* disordered RuO2 layer on Ru(0001), with 3.8 OH per nm² (a model of ruthenium's native oxide), reaction C2H3O2* + H2O → AcOH + OH* at a full inhibitor layer of acetic acid (bound by AcOH + OH* → C2H3O2* + H2O; 3.8 per nm²), 1.57 nm² cell, gas at 10 Pa: transition-state theory on r2SCAN+rVV10 (remark: this method missed its lab check on layers' densities and losses; a structure isn't fully relaxed; its electronic state is in doubt; one patch of a glass that a learned potential made; other bonds change too; with estimated vibrations) log10 of the backward rate constant (s⁻¹) at 250 °C 10.9, EA (Arrhenius) for volatile product desorption at 250 °C 1.05 eV, log₁₀ of the Arrhenius prefactor for desorption of the gaseous reaction product, in s⁻¹, at 250 °C 18.0, lg(k_des/s⁻¹) for gaseous product desorption, T = 250 °C 7.9
* amorphous SiO₂ with 4.1 OH/nm², Mo(CO)6 adsorbed on a full inhibitor layer of (dimethylamino)dimethyl(octyl)silane (bound by SiMe2(nOct)(NMe2) + H* → SiC10H23* + C2H7N; 2.8 per nm²), 1.45 nm² cell: ωB97M-V//r2SCAN+rVV10 (remark: not checked against measurements; one patch of a glass that a learned potential made; the slab has a lower form) E_ads of the molecule (negative = bound) -0.84 eV
* Mo(110)-(2×1)-O (0.5 ML, threefold hollow sites), reaction Ru(EtCp)2 → C14H17Ru* + H* (by C-H scission, on the surface's metal atoms; Ru(EtCp)2 = bis(ethylcyclopentadienyl)ruthenium) at a full inhibitor layer of butanethiol (bound by BuSH → C4H9S* + ½ H2; 5.0 per nm²), 1.82 nm² cell: optB88-vdW//r2SCAN+rVV10 (remark: not checked against measurements; a structure isn't fully relaxed; from a constrained structure, not a true saddle) saddle-point energy relative to the isolated reactants 3.16 eV, surface reaction barrier starting from the adsorbed state 4.19 eV, shift of the transition-state energy by the inhibitor, inhibited less uninhibited surface, each at its best site 3.54 eV
* bare TiN(100), reaction SiMe2(nOct)(NMe2) → C12H28NSi* + H* (by C-H scission, on the surface's metal atoms; SiMe2(nOct)(NMe2) = (dimethylamino)dimethyl(octyl)silane), 1.78 nm² cell: r2SCAN+rVV10 (remark: crowded by its periodic images) QTAIM charge of the reacting Ti atom at the transition state 1.82 e, QTAIM charge of the reacting C atom at the transition state 0.07 e, QTAIM charge of the reacting H atom at the transition state -0.23 e
* clean Ru(0001), reaction [C2H4S2]H* + Hf(NMe2)4 → [C2H4S2]Hf(NMe2)3* + HNMe2 (Hf(NMe2)4 = tetrakis(dimethylamido)hafnium) at a full inhibitor layer of 1,2-ethanedithiol (bound by ethanedithiol → C2H5S2* + ½ H2; 3.2 per nm²), less one molecule per cell,, 1.57 nm² cell, gas at 10 Pa: transition-state theory on r2SCAN+rVV10 (remark: not checked against measurements; with estimated vibrations) lg(k_des/s⁻¹) for gaseous product desorption, T = 250 °C 11.1, log10 of the reaction probability per surface collision at 250 °C -1.8
* HfO₂(-111) (monoclinic, hydroxylated, terminal OH 2.3/nm², bridging OH 2.3/nm²), reaction O-H* + MoO2Cl2 → O-MoO2Cl* + HCl at a full inhibitor layer of butanethiol (bound by BuSH + OH* → C4H9S* + H2O; 3.8 per nm²), 1.31 nm² cell: HSE06-D3(BJ)//r2SCAN+rVV10 (remark: not checked against measurements; from a constrained structure, not a true saddle; the inhibitors move aside, over an unknown barrier; the products lie above the transition state) saddle-point energy relative to the isolated reactants 0.02 eV, shift of the transition-state energy by the inhibitor, inhibited less uninhibited surface, each at its best site 2.01 eV
* clean W(110), reaction MoCp2H2 → C10H11Mo* + H* (by C-H scission; MoCp2H2 = bis(cyclopentadienyl)dihydridomolybdenum) at a full inhibitor layer of acetylacetone (enol) (bound by Hacac → C5H7O2* + ½ H2; 2.7 per nm²), 1.48 nm² cell, gas at 10 Pa: transition-state theory on r2SCAN+rVV10 (remark: not checked against measurements; assumes that the H is carried off; the inhibitors move aside, over an unknown barrier; with estimated vibrations) log10 of the net rate per site in s⁻¹ at 150 °C, for this reaction in the absence of competing ones -22.6, log10 of the net rate per site in s⁻¹ at 250 °C, for this reaction in the absence of competing ones -18.5, log10 of the net rate per site in s⁻¹ at 350 °C, for this reaction in the absence of competing ones -15.6
* clean Cu(111), reaction [C2H2N3]* + Ru(tmm)(CO)3 → [C2H2N3]Ru(tmm)(CO)2* + CO (Ru(tmm)(CO)3 = tricarbonyl(trimethylenemethane)ruthenium) at a full inhibitor layer of 1,2,4-triazole (bound by triazole → C2H2N3* + ½ H2; 5.4 per nm²), 1.48 nm² cell, gas at 10 Pa: transition-state theory on optB88-vdW//r2SCAN+rVV10 (remark: not checked against measurements; an unconfirmed saddle; with estimated vibrations) Ea(from adsorbed state, 250 °C) in the Arrhenius rate law 1.08 eV, log10 of the forward rate constant from the adsorbed state (s⁻¹) at 250 °C 2.2, log10 of the backward rate constant (s⁻¹) at 250 °C 6.6, log10 of the reaction probability per surface collision at 250 °C -10.9
* clean Rh(111), reaction Hf(NMe2)4 → Hf(NMe2)3* + NMe2* (Hf(NMe2)4 = tetrakis(dimethylamido)hafnium), 0.99 nm² cell, gas at 10 Pa: transition-state theory on rev-vdW-DF2//r2SCAN+rVV10 (remark: this method missed its lab check on sticking probabilities; crowded by its periodic images; its electronic state is in doubt; r2SCAN+rVV10's magnetism here may be an artefact; the product can fall back, so it assumes a further step that takes 1 s; with estimated vibrations) log10 of the net rate per site in s⁻¹ at 150 °C, for this reaction in the absence of competing ones -7.6, log10 of the net rate per site in s⁻¹ at 250 °C, for this reaction in the absence of competing ones -6.2, log10 of the net rate per site in s⁻¹ at 350 °C, for this reaction in the absence of competing ones -5.3, log10 of the net rate per site in s⁻¹ at 450 °C, for this reaction in the absence of competing ones -4.6
* β-Si3N4(0001) with 6.0 OH and 6.0 NH per nm², carrying the product of Mo(cht)(CO)3 → Mo(cht)(CO)2* + CO, reaction Mo(cht)(CO)2* + H2 → Mo(cht)(CO)(H2)* + CO, 1.50 nm² cell: HSE06-D3(BJ)//r2SCAN+rVV10 (remark: not checked against measurements; the precursor's own reaction is doubtful; the slab has a lower form) reaction energy from the separated reactants to the adsorbed products 1.26 eV, reaction energy from the separated reactants to the separated products 1.30 eV, by-product desorption energy 0.03 eV
* amorphous TiO₂ with 4.1 OH/nm², reaction O-H* + Ru(dmpd)2 → O-Ru(dmpd)* + Hdmpd (Ru(dmpd)2 = bis(2,4-dimethylpentadienyl)ruthenium), 1.46 nm² cell: optB88-vdW//r2SCAN+rVV10 (remark: not checked against measurements; one patch of a glass that a learned potential made) E(separated products) − E(separated reactants), with the surface annealed 0.09 eV
* rutile SnO₂(110) bearing 4.7 on-top (terminal) OH and 4.7 bridging OH per square nanometre, reaction O-H* + MoO2Cl2 → O-MoO2Cl* + HCl, 1.29 nm² cell: r2SCAN+rVV10 (remark: this method missed its lab check on barriers; sensitive to the slab's thickness) surface reaction barrier starting from the adsorbed state 0.72 eV, saddle-point energy relative to the isolated reactants -0.32 eV
* Si(100)-(2×1):OH,H (one pair per dimer, OH confined to one side of the dimer row), reaction O-H* + Hf(NEtMe)4 → O-Hf(NEtMe)3* + HNEtMe (Hf(NEtMe)4 = tetrakis(ethylmethylamido)hafnium), 1.18 nm² cell, gas at 10 Pa: transition-state theory on r2SCAN+rVV10 (remark: not checked against measurements; an upper limit) EA (Arrhenius) for volatile product desorption at 250 °C 0.79 eV, log₁₀ of the Arrhenius prefactor for desorption of the gaseous reaction product, in s⁻¹, at 250 °C 19.3, lg(k_des/s⁻¹) for gaseous product desorption, T = 250 °C 11.8
* amorphous Al₂O₃ with 7.2 OH/nm², reaction GaCl3 → GaCl2* + Cl* at a full inhibitor layer of aniline (bound by aniline + OH* → C6H6N* + H2O; 4.5 per nm²), less one molecule per cell,, 1.11 nm² cell: r2SCAN+rVV10 (remark: not checked against measurements; one patch of a glass that a learned potential made; the slab has a lower form) reaction energy from the separated reactants to the adsorbed products -1.54 eV
* bare W-terminated WC(0001), reaction MoF6 → MoF4* + F* + F* (in which further bonds part too), 0.88 nm² cell: optB88-vdW//r2SCAN+rVV10 (remark: not checked against measurements; other bonds change too) reaction energy from the separated reactants to the adsorbed products, with the surface annealed -5.05 eV
* hydroxylated monoclinic ZrO₂(-111) with 4.5 bridging OH nm⁻², reaction [C4H10O3P]H* + Ru(EtCp)2 → [C4H10O3P]Ru(EtCp)* + EtCpH (Ru(EtCp)2 = bis(ethylcyclopentadienyl)ruthenium) at a full inhibitor layer of butylphosphonic acid (bound by BuPO3H2 + OH* → PC4H10O3* + H2O; 4.5 per nm²), less one molecule per cell,, 1.33 nm² cell, gas at 10 Pa: transition-state theory on r2SCAN+rVV10 (remark: not checked against measurements; the reference layer relaxed to a lower form; with estimated vibrations) log₁₀ of the Arrhenius prefactor for desorption of the gaseous reaction product, in s⁻¹, at 250 °C 19.1, lg(k_des/s⁻¹) for gaseous product desorption, T = 250 °C 8.1